{"compound": "diffusion of Mn through the fcc Ir lattice", "method": "RPBE", "remark": "the same calculation in r2SCAN missed its lab check", "diffusion activation energy Q, including any defect formation [eV]": 3.98}
{"compound": "Zr migration along the hcp Ru (10-12)[1-210] symmetric tilt GB", "method": "r²SCAN", "remark": "this method missed its lab check", "Q ∥ [1-210] (incl. any defect formation) [eV]": 3.66, "Q ∥ [10-1-1] (incl. any defect formation) [eV]": 4.57, "change in diffusion activation energy from bulk to boundary (direction of lowest activation energy) [eV]": -1.09, "activation enthalpy of s·δ·D_gb relative to volume diffusion, lowest-energy direction [eV]": -2.10}
{"compound": "Y grain-boundary diffusion in fcc Rh along the Σ5 (210)[001] symmetric tilt boundary", "method": "RPBE", "remark": "the same calculation in r2SCAN missed its lab check", "Q ∥ [001] (incl. any defect formation) [eV]": 2.50}
{"compound": "Bi diffusion along the Σ5 (210)[001] symmetric tilt grain boundary in fcc Cu", "method": "r²SCAN", "remark": "this method missed its lab check", "Q ∥ [001] (incl. any defect formation) [eV]": 1.64, "Q ∥ [1-20] (incl. any defect formation) [eV]": 1.88}
{"compound": "bulk diffusion of Ta in Mo", "method": "RPBE", "remark": "the same calculation in r2SCAN missed its lab check", "diffusion activation energy Q, including any defect formation [eV]": 4.02}